Relaxed structures from a DFT study of amorphous Mo45Si30C25; melt-quenched

They can include metastable forms, forms that only their symmetry keeps from distorting, and reference structures, such as a clean host or a free molecule. Many lattices were held, and may come from another functional. Learned potentials proposed many of the starting structures, and made any amorphous part.

A cell of the glass (35 C, 63 Mo and 42 Si atoms), relaxed in PBEsol with its volume free:
140
Lattice="12.104 0 0 0 12.104 0 0 0 12.104" pbc="T T T"
Si 4.025 6.353 0.104
C 4.396 0.561 0.158
Si 4.068 4.004 0.172
Mo 6.495 0.3 0.412
Mo 11.69 1.228 0.373
Mo 6.439 9.374 0.379
C 0.889 3.104 0.453
C 9.947 5.714 0.47
C 5.774 3.347 0.713
Mo 2.161 7.936 0.928
Si 2.929 10.415 0.944
Mo 0.543 10.601 1.008
Mo 11.396 4.188 1.095
Si 9.071 9.258 1.077
Si 9.587 2.595 1.222
Mo 6.186 5.491 1.185
Si 8.58 4.808 1.461
Si 11.84 8.224 1.478
Si 10.367 11.574 1.589
Mo 4.454 2.009 1.679
Si 1.961 0.471 1.871
Si 1.716 5.867 2.102
Si 6.621 7.73 2.128
Si 4.447 8.932 2.1
Mo 10.139 6.612 2.347
Si 7.086 10.727 2.293
Mo 4.676 11.442 2.288
C 6.214 1.094 2.364
Mo 2.151 3.491 2.397
Mo 8.261 0.894 2.452
Mo 6.791 3.286 2.595
Si 11.772 2.351 2.858
Mo 10.599 9.613 3.127
Si 1.206 9.717 3.239
Si 11.971 5.045 3.263
C 5.84 5.079 3.335
Si 2.938 7.641 3.397
C 9.907 11.779 3.412
C 3.798 2.558 3.524
Mo 9.604 3.649 3.533
Si 3.933 4.978 3.485
Si 8.53 8.414 3.648
Mo 0.047 12.053 3.64
Mo 7.724 6.081 3.734
Mo 0.546 7.378 3.802
Mo 5.199 7.095 4.167
Mo 2.869 0.77 4.311
C 9.733 5.595 4.316
Si 6.125 9.48 4.269
Mo 5.47 1.464 4.378
C 4.65 11.661 4.372
Si 10.163 1.257 4.461
Mo 8.271 10.78 4.468
C 1.752 11.034 4.575
Si 1.06 3.241 4.726
Mo 3.611 9.94 4.706
Si 7.706 2.552 4.777
Mo 10.346 7.336 5.196
C 9.674 9.379 5.185
Mo 3.358 3.407 5.384
Mo 5.923 4.495 5.369
C 1.238 0.089 5.482
Mo 11.306 4.631 5.532
Si 11.123 10.452 5.662
C 6.661 6.539 5.794
Mo 2.741 7.625 5.926
C 3.956 1.539 6.156
Si 1.48 5.453 6.189
Si 0.329 8.209 6.243
Mo 5.914 11.021 6.178
C 7.889 11.684 6.239
Mo 8.638 5.322 6.28
Mo 8.05 8.356 6.328
Mo 9.554 2.675 6.39
Mo 11.639 0.714 6.552
C 5.149 0.862 6.551
C 7.471 3.515 6.559
Mo 1.423 10.375 6.632
Mo 5.347 8.08 6.735
C 11.586 3.022 6.867
Si 4.062 5.522 6.91
C 10.66 6.077 6.881
Mo 7.124 1.372 6.953
Mo 2.178 1.282 7.289
Si 3.798 10.025 7.359
C 1.425 7.083 7.506
C 6.658 9.422 7.5
C 0.393 2.342 7.691
Mo 4.753 2.981 7.812
Si 2.245 3.774 7.816
Mo 6.482 5.741 7.887
C 9.351 9.285 7.96
Mo 7.949 10.858 8.134
Si 9.542 0.929 8.235
Mo 10.56 4.449 8.187
Mo 9.471 7.085 8.173
Mo 10.934 10.92 8.221
C 10.667 8.864 8.295
C 2.254 9.624 8.508
Mo 5.092 0.253 8.599
Mo 7.966 3.321 8.647
C 8.53 5.292 8.558
Mo 3.276 7.664 8.624
C 5.441 7.33 8.688
Mo 0.483 8.541 8.813
Si 1.296 11.327 8.841
C 6.243 2.033 8.908
Mo 1.027 5.652 9.018
Mo 12.048 1.186 9.409
Si 2.98 2.051 9.509
Mo 5.643 9.409 9.455
Mo 3.784 5.045 9.59
C 6.495 11.295 9.653
C 2.016 3.958 9.929
C 11.398 5.226 9.944
Mo 7.584 0.939 10.009
Si 6.177 4.441 10.058
Mo 9.657 9.104 10.205
Si 9.787 2.38 10.302
C 9.632 7.07 10.328
Mo 0.074 3.428 10.591
Mo 9.437 4.959 10.605
Mo 2.372 9.788 10.642
Mo 5.901 6.942 10.659
Si 1.898 7.22 10.694
C 7.364 8.661 10.663
Si 3.827 11.825 10.711
Mo 5.152 2.209 10.823
Si 7.832 10.637 10.915
Si 10.786 11.392 10.872
Si 1.335 12.046 11.163
Si 12.077 9.14 11.259
C 7.299 5.403 11.407
Mo 11.393 6.746 11.495
Si 4.275 8.647 11.584
Mo 7.603 3.216 11.802
Mo 1.899 4.952 11.864
Mo 2.491 1.965 11.96
Mo 8.396 7.187 11.954
Si 9.016 0.713 12.067

A cell of the glass (35 C, 63 Mo and 42 Si atoms), relaxed in PBEsol with its volume free:
140
Lattice="12.0826 0 0 0 12.0826 0 0 0 12.0826" pbc="T T T"
Mo 11.911 6.348 -0.001
Si 6.863 8.487 0.018
Mo 4.496 9.485 0.024
Mo 0.984 0.414 0.171
Si 0.693 2.866 0.218
C 1.898 6.121 0.323
Mo 9.228 7.259 0.424
Si 1.858 9.466 0.504
Mo 11.392 9.782 0.494
Si 3.273 1.776 0.612
Mo 10.205 4.248 0.685
Mo 3.893 5.998 0.899
Mo 5.238 0.334 1.008
C 8.674 1.028 1.28
Si 10.817 1.76 1.475
Mo 2.753 11.461 1.581
C 10.527 6.24 1.669
Mo 7.569 2.932 1.78
Mo 1.323 4.665 1.788
Mo 8.675 9.694 1.89
C 8.363 11.823 1.903
Mo 1.546 7.369 2.024
Si 3.676 3.763 2.077
Si 5.91 4.888 2.109
Si 8.404 5.35 2.107
C 11.828 6.036 2.143
Si 3.957 8.141 2.23
Mo 6.925 7.366 2.315
Si 4.904 10.313 2.32
C 10.804 9.983 2.524
Mo 12.04 11.768 2.622
C 5.896 1.398 2.7
Mo 1.898 1.882 2.656
C 6.797 9.413 2.869
Si 9.498 7.502 2.953
C 2.597 5.801 3.182
Si 9.65 3.567 3.271
Mo 9.197 1.113 3.406
Mo 6.846 11.492 3.407
C 7.074 1.706 3.455
C 1.836 11.882 3.466
Mo 2.283 9.739 3.572
Mo 4.059 0.377 3.715
Si 0.368 3.26 3.83
Mo 4.622 6.193 3.817
C 0.955 8.063 3.95
Si 9.588 10.794 3.909
Mo 5.205 3.178 3.992
Mo 0.484 5.95 4.138
Si 11.653 9.321 4.107
C 3.249 2.176 4.215
C 11.006 4.375 4.341
Mo 5.278 8.894 4.287
C 6.652 7.184 4.435
Mo 2.678 4.164 4.616
Mo 8 8.869 4.595
Si 6.884 5.095 4.839
Si 11.042 0.288 4.984
Mo 7.787 2.84 5.076
Si 5.974 1.001 5.328
C 7.845 6.671 5.291
Mo 10.049 7.183 5.331
C 10.91 5.323 5.371
Si 3.746 10.757 5.434
Mo 1.108 11.236 5.427
Si 3.328 7.938 5.488
Si 6.502 10.463 5.695
Si 1.246 1.605 5.941
Si 9.987 2.233 5.907
C 4.311 3.706 6.013
Mo 8.306 0.098 6.064
Mo 0.887 8.186 6.149
Si 4.004 5.547 6.225
Mo 10.387 10.039 6.186
Mo 3.767 1.8 6.337
Mo 12.063 3.72 6.268
Si 1.62 5.74 6.416
Mo 5.883 6.996 6.434
C 9.123 8.388 6.621
Mo 6.058 4.159 7.129
Si 8.692 4.099 7.158
Si 10.64 5.574 7.345
Mo 4.855 9.554 7.341
Si 2.394 9.959 7.276
Si 7.267 2.004 7.449
Mo 8.292 6.573 7.527
Mo 7.841 9.615 7.567
C 9.175 11.198 7.623
Si 6.182 11.856 7.637
Mo 10.799 0.563 7.692
C 0.333 1.988 7.724
Si 0.1 10.372 7.845
Mo 3.244 7.207 7.996
Mo 1.657 0.348 8.221
Mo 10.583 7.931 8.158
C 3.125 2.062 8.286
C 5.289 7.686 8.32
Si 3.983 11.664 8.304
Mo 3.507 4.2 8.482
Si 1.078 3.449 8.659
Mo 0.697 5.857 8.71
Si 1.017 8.302 8.757
C 6.297 8.595 8.793
Si 9.769 2.499 8.892
Mo 5.168 1.777 9.049
C 5.518 3.913 9.097
Mo 8.182 0.334 9.156
Mo 5.894 5.961 9.334
Mo 10.125 10.365 9.343
C 2.779 5.9 9.541
Mo 7.651 3.535 9.649
C 7.855 5.901 9.615
Si 3.414 9.489 9.707
C 10.221 0.433 9.826
Mo 8.09 8.111 9.82
Mo 6.117 10.411 9.765
Mo 11.912 1.765 9.955
Mo 9.776 5.847 10.135
Mo 0.99 10.283 10.232
C 8.158 10.47 10.222
C 1.507 0.255 10.253
Mo 2.647 2.155 10.317
Si 11.602 4.224 10.466
Si 11.076 8.14 10.581
Mo 3.631 11.816 10.747
Si 4.614 7.425 10.888
Mo 2.199 7.534 10.866
Mo 2.015 4.65 10.955
Mo 4.855 3.833 11.074
C 9.11 3.973 11.094
C 4.63 1.575 11.19
Si 6.609 1.607 11.17
C 5.319 5.774 11.419
Mo 9.219 1.768 11.494
C 5.589 11.161 11.541
Si 9.173 9.575 11.584
Si 10.735 11.881 11.557
Mo 7.397 5.329 11.752
C 6.798 3.341 11.877
Mo 7.669 11.616 11.964

A cell of the glass (35 C, 63 Mo and 42 Si atoms), relaxed in PBEsol with its volume free:
140
Lattice="12.1011 0 0 0 12.1011 0 0 0 12.1011" pbc="T T T"
Mo 1.254 4.864 0.084
C 5.465 7.536 0.304
Mo 1.286 8.13 0.319
C 9.01 5.573 0.448
Si 0.711 0.664 0.501
Mo 7.662 11.316 0.553
Si 3.301 6.821 0.651
Si 3.931 1.646 0.798
C 2.199 10.221 0.845
Mo 6.414 1.613 0.958
Mo 7.373 6.795 0.981
Si 11.617 6.436 1.125
Si 9.028 1.192 1.155
Si 11.338 3.742 1.163
Si 8.409 9.019 1.194
Mo 7.733 4.008 1.321
C 9.749 4.711 1.331
Mo 5.892 9.222 1.595
Si 5.118 11.718 1.622
Si 3.492 4.577 1.679
Si 1.524 2.842 1.789
Mo 0.27 10.516 1.759
C 6.288 5.303 1.868
Si 9.842 10.895 1.978
Mo 2.491 11.981 2.219
Mo 10.574 8.372 2.255
Mo 3.054 8.953 2.382
Mo 11.455 1.004 2.482
C 7.726 2.032 2.492
Mo 4.889 6.706 2.548
Mo 1.749 6.242 2.661
C 11.69 3.118 2.927
Mo 3.655 2.576 3.095
Si 8.739 6.845 3.094
Si 7.079 10.797 3.183
Mo 5.878 3.869 3.314
Mo 10.661 5.173 3.327
Si 0.686 8.456 3.295
C 0.649 11.789 3.447
Mo 8.935 0.511 3.593
Si 8.377 3.166 3.845
Mo 4.467 10.824 3.764
Mo 6.211 1.024 3.858
C 3.175 7.194 3.865
Si 6.027 8.606 4.008
Mo 1.183 3.794 4.182
C 0.319 5.793 4.241
Mo 8.504 9.061 4.261
Mo 11.092 10.684 4.396
Mo 1.789 10.317 4.532
Si 2.954 0.677 4.624
Mo 3.71 5.178 4.597
Si 6.23 5.971 4.748
Mo 10.672 2.594 4.759
C 6.731 2.893 4.928
Mo 10.929 7.659 4.931
C 3.041 3.183 4.96
C 7.51 0.121 5.119
C 9.721 4.416 5.126
C 10.346 0.505 5.215
Mo 1.599 7.004 5.322
Mo 4.003 8.404 5.329
C 4.706 0.317 5.447
Mo 0.5 0.737 5.393
Mo 8.82 6.214 5.44
Mo 4.789 2.465 5.749
C 9.932 9.386 5.67
Mo 6.15 10.761 5.795
C 0.436 3.015 5.893
C 0.308 10.733 6.02
Mo 11.543 5.012 6.117
Mo 8.952 11.234 6.119
C 7.007 3.148 6.302
Mo 6.617 7.892 6.353
Si 3.535 10.733 6.382
C 2.976 5.757 6.476
Si 1.576 9.239 6.815
Mo 2.384 3.84 6.85
Si 9.475 1.462 7.016
Mo 9.044 3.946 7.038
C 6.936 4.362 7.035
Si 9.054 8.177 6.954
Si 2.214 0.897 7.131
Mo 5.014 5.411 7.179
C 4.772 7.598 7.179
Si 0.042 7.265 7.265
Mo 11.174 9.596 7.323
Si 12.061 11.97 7.648
Si 7.207 0.277 7.665
Mo 12.04 2.719 7.796
Si 7.463 5.992 7.838
Si 7.449 9.798 7.803
Mo 4.712 0.321 7.856
Mo 2.905 7.237 7.945
C 10.801 4.469 8.022
Si 4.434 2.979 8.223
Mo 4.802 9.424 8.185
Mo 6.819 2.58 8.293
C 10.713 1.133 8.511
Mo 9.833 6.427 8.554
C 1.542 3.737 8.819
Mo 2.175 11.068 8.83
Mo 9.318 11.486 8.817
Mo 0.294 5.416 9.094
C 2.931 9.036 9.177
Mo 2.432 1.888 9.302
Mo 0.844 8.504 9.312
Mo 3.234 4.884 9.448
Si 5.667 6.054 9.601
C 3.8 0.073 9.693
Mo 10.086 3.452 9.694
Si 11.57 10.496 9.657
C 8.014 3.38 9.825
C 8.401 7.352 9.759
C 10.144 1.114 9.862
Mo 6.666 11.101 9.883
C 11.328 6.972 10.106
C 5.411 9.528 10.177
Si 0.729 0.408 10.315
Mo 5.018 1.602 10.512
Si 0.577 3.152 10.51
Si 1.959 6.619 10.527
Mo 8.028 5.399 10.599
Mo 4.189 7.874 10.581
Mo 8.226 1.451 10.725
Mo 6.931 8.221 10.807
Si 8.809 9.99 10.787
C 11.713 8.015 11.007
Si 2.414 9.716 10.968
Si 10.902 5.225 11.145
Si 6.564 3.431 11.164
C 6.437 0.36 11.381
Si 3.396 3.543 11.463
Mo 9.669 7.411 11.498
Mo 10.598 11.849 11.524
Mo 2.904 11.968 11.552
Si 10.606 2.182 11.731
Si 4.717 10.211 11.766
Mo 5.224 5.465 12.024
Si 11.056 9.435 12.044
